{"formula": "Ga8Sc2Zn", "sg": "P4/mmm", "xc": "r2SCAN", "formation energy from the elements [eV atom⁻¹]": -0.31}
{"formula": "PtGaO2", "sg": "P63/mmc", "xc": "r2SCAN", "formation energy from the elements [eV atom⁻¹]": -1.40}
{"formula": "As2CaCo2", "sg": "I4/mmm", "xc": "r2SCAN", "formation energy from the elements [eV atom⁻¹]": -0.60}
{"formula": "Ir5Li3NiZn", "sg": "Amm2", "xc": "r2SCAN", "formation energy from the elements [eV atom⁻¹]": -0.14}
{"formula": "ordered Hf0.75Ti0.25N", "sg": "Pm-3m", "xc": "r2SCAN", "formation energy from the elements [eV atom⁻¹]": -1.88}
{"formula": "TiWO5", "sg": "P-1", "xc": "r²SCANh", "formation energy from the elements [eV atom⁻¹]": -2.71}
{"formula": "CdRbSe3Tl", "sg": "Cc", "xc": "r²SCAN+rVV10", "formation energy from the elements [eV atom⁻¹]": -0.79}
{"formula": "GaSiAsSe", "sg": "P-6m2", "xc": "r²SCAN+D4", "formation energy from the elements [eV atom⁻¹]": -0.39}
{"formula": "BiNb2Ta", "sg": "P42/mmc", "xc": "r²SCAN+rVV10", "formation energy from the elements [eV atom⁻¹]": 0.01}
{"formula": "Cu5Zn3FeS9", "sg": "P31m", "xc": "r2SCAN", "formation energy from the elements [eV atom⁻¹]": -0.54}
{"formula": "GeSiF6", "sg": "C2/c", "xc": "r²SCAN+rVV10", "formation energy from the elements [eV atom⁻¹]": -2.94}
{"formula": "BeF6Ge", "sg": "R-3", "xc": "r2SCAN", "formation energy from the elements [eV atom⁻¹]": -2.86}
{"formula": "K3Na3Sc2In4O12", "sg": "C2/m", "xc": "r2SCAN", "formation energy from the elements [eV atom⁻¹]": -2.23}
{"formula": "GeSn6", "sg": "P42/ncm", "xc": "r2SCAN", "formation energy from the elements [eV atom⁻¹]": 0.06}
{"formula": "Tb4MgGa6Al6", "sg": "Im-3m", "xc": "r2SCAN", "formation energy from the elements [eV atom⁻¹]": -0.52}
{"formula": "CrN2", "sg": "P-6m2", "xc": "r2SCAN", "formation energy from the elements [eV atom⁻¹]": -0.33}
{"formula": "CuO4Pt2", "sg": "I41/a", "xc": "r²SCAN+U", "formation energy from the elements [eV atom⁻¹]": -0.72}
{"formula": "YZr2N3", "sg": "I4/mmm", "xc": "r2SCAN", "formation energy from the elements [eV atom⁻¹]": -1.92}
{"formula": "Ti7B10N2", "sg": "R-3m", "xc": "r2SCAN", "formation energy from the elements [eV atom⁻¹]": -1.25}
{"formula": "CdGeTeSe", "sg": "P3m1", "xc": "r²SCAN+rVV10", "formation energy from the elements [eV atom⁻¹]": -0.32}
{"formula": "Cu4O11Pr4", "sg": "P2/m", "xc": "r²SCAN+U", "formation energy from the elements [eV atom⁻¹]": -2.27}
{"formula": "KUS2", "sg": "R-3m", "xc": "r2SCAN", "formation energy from the elements [eV atom⁻¹]": -1.81}
{"formula": "NbReSi", "sg": "P-62m", "xc": "PBEsol", "formation energy from the elements [eV atom⁻¹]": -0.55}
{"formula": "AgTe5", "sg": "Cmcm", "xc": "r²SCAN+rVV10", "formation energy from the elements [eV atom⁻¹]": 0.00}
{"formula": "wolframite-type InO4Ta", "xc": "r2SCAN", "formation energy from the elements [eV atom⁻¹]": -2.63}
{"formula": "Ga3H2O7Sc2", "sg": "P2/m", "xc": "HSE06", "formation energy from the elements [eV atom⁻¹]": -2.25}
{"formula": "BeNiSi", "sg": "P4/nmm", "xc": "r2SCAN", "formation energy from the elements [eV atom⁻¹]": -0.13}
{"formula": "LiO3V", "sg": "R-3", "xc": "r²SCAN+rVV10", "formation energy from the elements [eV atom⁻¹]": -2.56}
{"formula": "GeHfO6Sr2", "sg": "I4/m", "xc": "r2SCAN", "formation energy from the elements [eV atom⁻¹]": -3.08}
{"formula": "CaCeAs2", "sg": "R-3m", "xc": "r2SCAN", "formation energy from the elements [eV atom⁻¹]": -1.52}
{"formula": "Zr2BeBN", "sg": "R3m", "xc": "PBEsol", "formation energy from the elements [eV atom⁻¹]": -1.19}
{"formula": "As3Fe2Na3Rh", "sg": "Pmmn", "xc": "r2SCAN", "formation energy from the elements [eV atom⁻¹]": -0.45}